DFT results

[r²SCAN+rVV10//rev-vdW-DF2] reaction Rh(Me-amd)* → Rh* + Me-amd* on Al/Rh-terminated RhAl(110), Me-amd: N,N'-dimethylacetamidinate (remark: the same calculation in rev-vdW-DF2 missed its lab check): forward barrier E_a,fwd, referenced to the adsorbed reactant = 0.06 eV
[rev-vdW-DF2] reaction Al(N(CH3)2)(Me-amd)* → Al(Me-amd)* + N(CH3)2* on Al-terminated θ-CuAl2(001), Me-amd: N,N'-dimethylacetamidinate (remark: this method missed its lab check): forward barrier E_a,fwd, referenced to the adsorbed reactant = 0.70 eV
[optB88-vdW//rev-vdW-DF2] the reaction cyclo[C(CH)CCCHCH]* → CHCCHCHCC* on Si-terminated IrSi(011) (axes b < a < c) (remark: the same calculation in rev-vdW-DF2 missed its lab check; the barrier may be too low, as DFT didn't follow the whole path): forward barrier E_a,fwd, referenced to the adsorbed reactant = 1.89 eV
[optB88-vdW//rev-vdW-DF2] CH3CH(CH2)CH3 ligand loss from Al(CH3CH(CH2)CH3)F2* to give AlF2* and CH3CH(CH2)CH3* on aluminum-terminated γ-TiAl(110) (remark: the same calculation in rev-vdW-DF2 missed its lab check; the top lies below the separated reactants or products): forward barrier E_a,fwd, referenced to the adsorbed reactant = 0.59 eV, transition-state energy referenced to the vapour-phase reactant = -1.51 eV